Calculations on C12H4F6 [C2/c, #15] with r2SCAN+rVV10 yield an energy above hull of 293 meV/atom, a cohesive energy of 5.42 eV/atom and a density of 1.95 g/cm³.
With r²SCAN, we obtain for ZrPd12Au6 [R-3, #148] a volume of 15.9 Å³ per atom.
With r2SCAN+rVV10, we obtain for CuInTe2 [Pmn21, #31] a mean Bader charge (Cu) of 0.21 e, a mean Bader charge (In) of 0.77 e and a mean Bader charge (Te) of -0.49 e.
With r²SCAN, we obtain for Sr2CoReO6 [R-3, #148] a mean spins with what they induce (Co) of 2 μB.
With r2SCAN+rVV10 shifted to the HSE06 gap, we obtain for C8H13N2O5P [Pc, #7] a refractive index at long wavelengths of 1.66, an electronic permittivity of 2.76, a refractive index at 589 nm of 1.69, a birefringence at long wavelengths of 0.106, a birefringence at 589 nm of 0.119 and a Abbe number of 35.
With r²SCAN, we obtain for Sc4GaBiN [Cmcm] a states at the Fermi level per eV per atom of its element (Sc 3d) of 0.85, a states at the Fermi level per eV per atom of its element (Ga 4s) of 0.013, a states at the Fermi level per eV per atom of its element (Ga 4p) of 0.17, a states at the Fermi level per eV per atom of its element (Bi 6s) of 0.008, a states at the Fermi level per eV per atom of its element (Bi 6p) of 0.051 and a states at the Fermi level per eV per atom of its element (N 2p) of 0.035.
Calculations on Li5RhO4 [P2/m, #10] with r²SCAN yield an electrons per atom (filled shells, Rh 4d) of 7.4, a band centre from the valence band top (filled shells, Rh 4d) of -2.55 eV, an electrons per atom (filled shells, O 2p) of 5.3 and a band centre from the valence band top (filled shells, O 2p) of -3.53 eV.
With r²SCAN, we obtain for Cr9CoB6 [I4/m] an elastic constant (C16) of 17.6 GPa.
With r2SCAN+rVV10 shifted to the HSE06 gap, we obtain for SrAu2Te2 [I41/amd] a calculated onset above band gap of 0.12 eV, an onset of direct absorption at 10 per μm of 3.03 eV, a direct absorption at 589 nm of 1.2 per μm and an efficiency of an ideal solar cell 0.5 μm thick by direct absorption of 19.3 %.
Calculations on RbBiCuBr6 [P1] with r2SCAN+U+rVV10 yield a mean Bader charge (Rb) of 0.87 e, a mean Bader charge (Bi) of 1.53 e, a mean Bader charge (Cu) of 0.83 e and a mean Bader charge (Br) of -0.54 e.
Calculations on CaAg2Ga4 [C2/m, #12] with r²SCAN yield a colour CIELAB (L*) of 85, a colour CIELAB (a*) of 1, a colour CIELAB (b*) of 0.00 and a colour CIELAB (C*) of 1.
Calculations on Cu2PtF6 [C2/c, #15] with r2SCAN+U+rVV10 yield a site moments (Cu) of 0.68 μB.